SrAuO2 [Cmmm] / MS2 (remark: doubtful: it includes the strain energy of another functional's geometry) / formation energy -1.5 eV/atom
Hg₆S₅Se [P31m] / r²SCAN (remark: doubtful) / formation energy -0.2 eV/atom
Ca₄Ag₃Ge [R-3m] / SevenNet-l3i5 (machine-learned potential) / formation energy -0.4 eV/atom
Mn₃PtPdNi₇ [Pmmm] / SevenNet-l3i5 (machine-learned potential) / formation energy -0.1 eV/atom
RbAuF₆ [R-3m] / rSCAN (remark: doubtful: it includes the strain energy of another functional's geometry) / formation energy -1.6 eV/atom
Li3TaNb2Co3Al3 [Cc] / SevenNet-0 (machine-learned potential) / formation energy -0.2 eV/atom
Pb₂MgSbP [Cmc2₁] / HSE / formation energy -0.1 eV/atom
Sc₂Ru₃Co [R-3m] / PET-OMat-S (machine-learned potential) / formation energy -0.4 eV/atom